First-principles data

## Mg diffusion along the Σ5 (210)[001] symmetric tilt grain boundary in bcc Mo
RPBE results
remark: the same calculation in r2SCAN missed its lab check
relative stability of substitutional Mg (energy above the lowest-energy Mg state there): 0.00 eV
energy of substitutional Mg paired with an Mo-site vacancy, relative to the lowest-energy Mg state there: 0.41 eV
energy of interstitial or interstitialcy Mg above the most favourable Mg configuration there: 2.04 eV

## Mg diffusion along the Σ9 (221)[1-10] symmetric tilt grain boundary in fcc Al
PBEsol results
remark: the same calculation in r2SCAN missed its lab check
relative stability of substitutional Mg (energy above the lowest-energy Mg state there): 0.00 eV
energy of substitutional Mg paired with an Al-site vacancy, relative to the lowest-energy Mg state there: 0.10 eV
energy of interstitial or interstitialcy Mg above the most favourable Mg configuration there: 0.62 eV